tetragonal ordered In0.25Al0.75P (I4/mmm) / HSE06 / density of states within about 0.2 eV of the Fermi level 0.329 states/eV per atom
WZrC2 (R-3m) / LDA / density of states within about 0.2 eV of the Fermi level 0.281 states/eV per atom / mean Fermi velocity 6.003 10⁵ m/s
tetragonal YPt5Te (P4/mmm) / HISS / density of states within about 0.2 eV of the Fermi level 0.321 states/eV per atom
cubic HfFe5 (F-43m), at 7.5 GPa / optPBE-vdW / density of states within about 0.2 eV of the Fermi level 0.939 states/eV per atom / spin polarisation near the Fermi level -25.03 % / largest spin moment on one atom 2.745 μB
hexagonal VAl2 (P6/mmm) / PBEsol / density of states within about 0.2 eV of the Fermi level 1.014 states/eV per atom / mean Fermi velocity 2.262 10⁵ m/s
tetragonal VPd2Zn (P4/mmm) / LDA+SOC / density of states within about 0.2 eV of the Fermi level 0.621 states/eV per atom / mean Fermi velocity 4.103 10⁵ m/s
rhombohedral SrNiCu2 (R3m) / PBEsol+SOC / density of states within about 0.2 eV of the Fermi level 0.474 states/eV per atom / mean Fermi velocity 5.231 10⁵ m/s
tetragonal Ti4PdAg3 (P4/mmm) / PBEsol / density of states within about 0.2 eV of the Fermi level 1.191 states/eV per atom / shear modulus (Hill average) 44.12 GPa / Young's modulus (Hill average) 119.6 GPa / elastic constant C11 187.8 GPa / elastic constant C12 103.9 GPa / elastic constant C13 117.2 GPa
ScRhCuZn (F-43m) / OFR2 / density of states within about 0.2 eV of the Fermi level 0.566 states/eV per atom / mean Fermi velocity 5.144 10⁵ m/s
orthorhombic W2B3 (Imm2) / AM05 / density of states within about 0.2 eV of the Fermi level 0.260 states/eV per atom
IrGe2 (I4/mcm) / rVV10 / density of states within about 0.2 eV of the Fermi level 0.358 states/eV per atom
orthorhombic Hf3TiC2N2 (Cmmm) / PBEsol / density of states within about 0.2 eV of the Fermi level 0.279 states/eV per atom / shear modulus (Hill average) 199.3 GPa / Young's modulus (Hill average) 477.4 GPa / Poisson's ratio (Hill average) 0.198 / longitudinal speed of sound in a polycrystal 6.744 km/s / transverse speed of sound in a polycrystal 4.139 km/s
WHfTiO6 (P312) / PBEsol / density of states within about 0.2 eV of the Fermi level 0.428 states/eV per atom / spin polarisation near the Fermi level 52.97 % / largest spin moment on one atom 0.594 μB
hexagonal plutonium trichloride (P63/m), biaxial ε_∥ = +4.5%, (0001) plane / BLYP+U (remark: doubtful) / density of states within about 0.2 eV of the Fermi level 1.145 states/eV per atom / spin polarisation near the Fermi level 100 %
trigonal Hf2TiTe6 (P-3m1), biaxial ε_∥ = -2%, (0001) plane / HSE06+D3(BJ) / density of states within about 0.2 eV of the Fermi level 0.264 states/eV per atom / energy relative to the unstrained cell 7.136 meV/atom / mean in-plane stress, positive in tension -2.010 GPa
CrB3 (R-3m) / LDA / density of states within about 0.2 eV of the Fermi level 0.188 states/eV per atom